Simulation summary

HSE06 gives La3CuO2S3 (Pnma) a theoretical VBM–CBM gap of 1.83 eV.

r2SCAN gives the Zr-Pd-Al compound ZrPd3Al2 (No. 123) a theoretical VBM–CBM gap of 0.00 eV.

HSE06 predicts that CoRhIO6 (No. 163) has a theoretical VBM–CBM gap of 2.52 eV.

HSE06 predicts that Rb6AlP3 (rubidium aluminum phosphide) (No. 11) has a theoretical VBM–CBM gap of 1.24 eV.

HSE06 gives NaLiCdF4 (sodium lithium cadmium fluoride) (No. 74) a theoretical VBM–CBM gap of 6.24 eV.

r2SCAN predicts that Sc6C2OS3 (No. 12) has a theoretical VBM–CBM gap of 0.00 eV.

HSE06 predicts that C13H9BF2N2O (No. 9) has a theoretical VBM–CBM gap of 2.34 eV.

HSE06 predicts that K2PbSeS (P21/m) has a theoretical VBM–CBM gap of 1.74 eV.

r²SCAN+rVV10 predicts that Y8SbTe4Se3 (No. 166) has a theoretical VBM–CBM gap of 0.00 eV.

HSE06 predicts that Bi25FeO39 (P1) has a theoretical VBM–CBM gap of 3.33 eV.

HSE06 gives CdBr (cadmium bromide) (No. 12) a theoretical VBM–CBM gap of 2.92 eV.

r²SCAN+rVV10 predicts that the Cs-K-Hg-Bi compound Cs2K2HgBi2 (No. 166) has a theoretical VBM–CBM gap of 0.76 eV.

HSE06 predicts that Na3Tl2InO6 (sodium thallium indium oxide) (No. 12) has a theoretical VBM–CBM gap of 2.23 eV.

HSE06 predicts that KRhF4 (potassium rhodium fluoride) (No. 14) has a theoretical VBM–CBM gap of 3.15 eV.

HSE06 predicts that Ca2NF (No. 141) has a theoretical VBM–CBM gap of 2.82 eV.

r²SCAN+rVV10 gives Na2TlPuCl8 (P2/m) a theoretical VBM–CBM gap of 0.22 eV.